Simulation summary

* ClH$_3$O [R3m]: r2SCAN+D4 volume 11.2 Å³/atom
* Ca$_5$N$_{10}$Sr$_2$ [C2/m]: r²SCAN volume 14.9 Å³/atom
* Br$_4$Cl$_2$Li$_2$Zr [C2/c]: r²SCAN volume 27.1 Å³/atom
* Ba$_4$Bi$_2$O$_9$ [P$\bar{3}$m1]: r²SCAN volume 18.0 Å³/atom
* MgO$_6$Sr$_2$W [I4/m]: HSE06 volume 12.3 Å³/atom
* BrSiZr [P4/nmm]: optB86b-vdW volume 20.8 Å³/atom
* Cu$_2$Ni [I4/mmm]: r²SCAN volume 11.0 Å³/atom
* Eu$_2$IrRh [Fm$\bar{3}$m]: r²SCAN volume 21.1 Å³/atom
* Mg$_5$S$_4$Se [R$\bar{3}$m]: r2SCAN+rVV10 volume 18.0 Å³/atom
* B$_4$EuRe$_4$ [P4$_2$2$_1$2]: PBE volume 13.1 Å³/atom
* Au$_4$MgPt [P$\bar{6}$]: r²SCAN volume 17.0 Å³/atom
* BHfIrOs$_2$ [P4/mmm]: r²SCAN volume 13.9 Å³/atom
* Cd$_2$Cs$_5$Tl$_{10}$ [C2/m]: r2SCAN+rVV10 volume 38.0 Å³/atom
* H$_6$MnSc$_2$ [Fm$\bar{3}$m]: r²SCAN volume 7.6 Å³/atom
* Li2PtO2 [Immm]: r²SCAN volume 10.5 Å³/atom
* AuFrO2 [#63]: r²SCAN volume 26.0 Å³/atom